Formula & Symmetry & Method & Result \\
\hline
BaAu4Bi2 & I4/mmm, tetragonal & r²SCAN+rVV10 & field gradient Vzz (Bi) 9.97 ×10²¹ V/m²; field gradient's asymmetry (Bi) 0.00; quadrupole coupling size (Bi) 102 MHz; highest NQR line (Bi) 17.0 MHz \\
Cs3Cd2PaO6 & P-3m1 & DFT-r2SCAN & mean Bader charge (Cs) 0.84 e; mean Bader charge (Cd) 1.09 e; mean Bader charge (Pa) 2.95 e; mean Bader charge (O) -1.27 e \\